First-principles data

Calculations on N on O's site next to N on O's site in rutile SnO2 [P42/mnm] (charge -1, spin 1/2, about Cs symmetry, nucleus: Sn with 5 O at 2.04 to 2.09 Å and 1 N at 2.10 Å, 2.1 Å from the atom with the most spin) with r2SCAN on HSE06 geometries (remark: the isotropic part lacks core polarization) yield an isotropic ¹¹⁹Sn hyperfine coupling a of 314 MHz and an axial ¹¹⁹Sn hyperfine coupling b (A∥ = a + 2b) of 9.65 MHz.